HfO2 (Pca21), B on O's site, on the 4a site with 3 Hf + 1 O neighbours at a mean 2.21 Å; DD-RSH-CAM; minimum B–Hf interatomic distance in charge state -3 2.12 Å; off-center displacement of B (charge state -3) 0.38 Å
cristobalite-like GeSe2 (I-42d), interstitial Si; HSE06 (remark: a lower state may be missing; a charge may not be stable; this method missed its lab check on levels); ZPL of the conduction-band-to-defect transition (initial charge state +1) 1.36 eV; structural relaxation energy after a defect of charge +1 captures an electron 0.45 eV; mean energy of the phonons coupled to electron capture by a center of charge +1 18 meV; classical barrier for electron capture by multiphonon emission at a center of charge +1 0.47 eV; peak photon energy emitted if electron capture by the +1 charge state is radiative 0.92 eV; emission FWHM at 300 K for electron capture in charge state +1 0.36 eV
bond scission of adsorbed CH<sub>2</sub>NH that gives CH<sub>2</sub>N* and H* on platinum (111); optB88-vdW//rev-vdW-DF2 (remark: not checked against measurements); reaction energy E<sub>rxn</sub>, non-interacting separate adsorbates 0.23 eV
a-GaZnO (Ga:Zn = 1:2), O atom (bonded to 2 Ga and 2 Zn; 3.26 Å from the defect) at an O vacancy holding two H (charge +2; as one H on metal and a hydroxyl; the missing O was bonded to 1 Ga and 3 Zn; nearest metals Ga at 1.9 Å, Zn at 1.9 Å, Zn at 2.1 Å, Zn at 2.8 Å and Zn at 3.3 Å); r²SCAN (remark: such values missed their lab check; a learned potential made the glass); oxygen-17 quadrupolar coupling C_Q 1.98 MHz; EFG asymmetry parameter η 0.84